At the r²SCAN+rVV10 level, HfO2:B (6.25 cat%) in the monoclinic P21/c phase with compensating V_O on 1.56% of sites (cell and ions relaxed to zero stress, single Hf30B2O63 SQS cell) shows a mean BEC of B of 2.51 e, a mean BEC of Hf of 5.08 e and a mean BEC of O of -2.50 e.